First-principles data

monoclinic KPbBP2O8 [Cc, No. 9] by DFT (r2SCAN) → heat of formation -2.37 eV atom⁻¹
Ca2LaRuO6 [P21] by DFT (r2SCAN) → heat of formation -2.72 eV atom⁻¹
tetragonal RaY2O2 [I4/mmm, No. 139] by r²SCAN+rVV10 → heat of formation -2.50 eV atom⁻¹
zircon-type TbCrO4 by hybrid DFT (HSE06) → heat of formation -2.59 eV atom⁻¹
antiperovskite Ca3GeN by DFT (r2SCAN) → heat of formation -0.87 eV atom⁻¹
rhombohedral Lu3Mg2CrS8 [R-3m, No. 166] by DFT (r2SCAN) → heat of formation -1.89 eV atom⁻¹
CaVO2 [I41/amd] by r²SCAN+U → heat of formation -2.67 eV atom⁻¹
tetragonal AgCu2SbS4 [I-42m, No. 121] by DFT (r2SCAN) → heat of formation -0.26 eV atom⁻¹
orthorhombic KV3O7 [Pmmn, No. 59] by DFT (r2SCAN) → heat of formation -2.57 eV atom⁻¹
orthorhombic Gd3AlS6 [Cmc2_1, No. 36] by DFT (r2SCAN) → heat of formation -2.10 eV atom⁻¹
monoclinic ScTi4N5 [C2/m, No. 12] by DFT (r2SCAN) → heat of formation -1.99 eV atom⁻¹
orthorhombic La4O4S3 [Amm2, No. 38] by hybrid DFT (HSE06) → heat of formation -3.03 eV atom⁻¹
tetragonal SrGa2Al2 [I4/mmm, No. 139] by DFT (r2SCAN) → heat of formation -0.43 eV atom⁻¹
Fe2Si3 [P-3m1] by DFT (r2SCAN) → heat of formation -0.17 eV atom⁻¹
orthorhombic MgFeC2 [Amm2, No. 38] by DFT (PBEsol) → heat of formation 0.21 eV atom⁻¹
cubic Nb3Mo [Fm-3m, No. 225] by DFT (r2SCAN) → heat of formation -0.05 eV atom⁻¹
tetragonal Ba4ZrTi3O12 [I4mm, No. 107] by DFT (r2SCAN) → heat of formation -3.45 eV atom⁻¹
orthorhombic Nd2Hg5 [Ibam, No. 72] by DFT (r2SCAN) → heat of formation -0.49 eV atom⁻¹
rhombohedral Bi2Se2S [R-3m, No. 166] by r²SCAN+D4 → heat of formation -0.45 eV atom⁻¹
CsGdSiS4 [P212121] by DFT (r2SCAN) → heat of formation -1.66 eV atom⁻¹
cubic La3YO [Pm-3m, No. 221] by r²SCAN+rVV10 → heat of formation -1.25 eV atom⁻¹
orthorhombic LiNiMnO4 [Imma, No. 74] by r²SCAN+U → heat of formation -1.71 eV atom⁻¹
hexagonal PrPtIn [P-62m, No. 189] by DFT (r2SCAN) → heat of formation -1.07 eV atom⁻¹
monoclinic Tl3Cu3Ta2S8 [C2, No. 5] by HSEsol → heat of formation -0.74 eV atom⁻¹